First-principles data

ordered Cd0.75Zn0.25Te [I-42m] | r2SCAN+rVV10 | isochoric specific heat capacity (298 K) 0.213 J/g·K
bismuth metasilicate [C2/c], at 300 K | r²SCAN | upper cut-off frequency enclosing 50% of the integrated spectral thermal conductivity κ(ω) 50 1/cm | upper cut-off frequency enclosing 90% of the integrated spectral thermal conductivity κ(ω) 383 1/cm
Sr2ScAsO6 [Fm-3m] | r²SCAN | strongest IR peak position 296 1/cm | infrared intensity I_IR of the strongest IR-active phonon 4905 km/mol | total IR intensity 10056 km/mol | largest ω_LO among the polar modes 771 1/cm
F2O9Sr2Ti4 [C2/m] | r²SCAN (remark: without LO-TO splitting) | ω_max(Γ) 903 1/cm
wurtzstannite CZTS, p-type carriers | HSE06 + spin-orbit coupling | Seebeck coefficient α for a doping density of 1e+18/cm³ at 300 K 499 μV/K | Seebeck coefficient α for a doping density of 1e+19/cm³ at 300 K 305 μV/K | Seebeck coefficient α for a doping density of 1e+20/cm³ at 300 K 144 μV/K | Seebeck coefficient α for a doping density of 1e+21/cm³ at 300 K 64 μV/K
Br4NbORb [C2] | r2SCAN+rVV10 | one-dimensional rms displacement of Rb atoms at 298 K 0.177 angstrom | one-dimensional rms displacement of Nb atoms at 298 K 0.111 angstrom | one-dimensional rms displacement of O atoms at 298 K 0.133 angstrom | one-dimensional rms displacement of Br atoms at 298 K 0.144 angstrom
B2Cr2Ni [Immm], at 300 K | r²SCAN | upper cut-off frequency enclosing 50% of the integrated spectral thermal conductivity κ(ω) 137 1/cm | upper cut-off frequency enclosing 90% of the integrated spectral thermal conductivity κ(ω) 235 1/cm
AsS3Sb [Pnma] | r2SCAN+rVV10 and r2SCAN | mean ε_∞ 11.00
As2BaIn2 [P2/m], p-type carriers | r2SCAN + spin-orbit coupling (remark: The undoped crystal's own electrons and holes change the coefficient by 10 μV/K or more up to 10¹⁸ per cm³ at 600 K and up to 10¹⁹ at 900 K, and the second set's often at heavier doping and lower temperature too. Those values hang on the gap, and on giving electrons and holes the same relaxation time. r2SCAN usually makes a gap too narrow. HSE06 gives these bands a gap of 0.67 eV) | Seebeck coefficient α for a doping density of 1e+18/cm³ at 900 K 24 μV/K | Seebeck coefficient α for a doping density of 1e+19/cm³ at 900 K 335 μV/K | Seebeck coefficient α for a doping density of 1e+20/cm³ at 900 K 177 μV/K | Seebeck coefficient α for a doping density of 1e+21/cm³ at 900 K 65 μV/K
S2Sb2Te [R-3m], p-type carriers | HSE06 + spin-orbit coupling | Seebeck coefficient α for a doping density of 1e+18/cm³ at 600 K 712 μV/K | Seebeck coefficient α for a doping density of 1e+19/cm³ at 600 K 514 μV/K | Seebeck coefficient α for a doping density of 1e+20/cm³ at 600 K 320 μV/K | Seebeck coefficient α for a doping density of 1e+21/cm³ at 600 K 146 μV/K
O8Sn3Zn2 [P63mc] | r²SCAN (remark: signs depend on the cell's orientation) | d31 coefficient for second-harmonic generation 1.03 pm/V | d33 coefficient for second-harmonic generation -1.03 pm/V
Sr3Ca3SnS8 [R-3m], holes | r2SCAN + spin-orbit coupling | Seebeck coefficient α for a doping density of 1e+18/cm³ at 900 K 750 μV/K | Seebeck coefficient α for a doping density of 1e+19/cm³ at 900 K 553 μV/K | Seebeck coefficient α for a doping density of 1e+20/cm³ at 900 K 357 μV/K | Seebeck coefficient α for a doping density of 1e+21/cm³ at 900 K 174 μV/K